First-principles data

At the DFT-HSE06 level, Ni3Cu(1 0 0) [Imm2] (3.7 Å thick film) (remark: doubtful) shows an electron spin polarization in an energy window around E_F of -11.72 %.

According to DFT-r2SCAN, Al2TeSe4 [I4/m] has a hole effective mass (harmonic mean over directions) of 0.951 m_e.

According to DFT-r2SCAN, the Zn(Ni)^0 defect (site 2 of 2) in Ni6ZnSn [P-6m2] (24-atom supercell) has an average nearest-neighbor outward relaxation at the defect site of 0.017 angstrom and a largest atomic shift in the host crystal of 0.081 angstrom.

According to DFT-r2SCAN, Sc3MnAl3Si2(10-10) [P-62m] (17.1 Å thick film) (remark: not the ground state) has a surface energy per unit area of 1.53 J/m^2.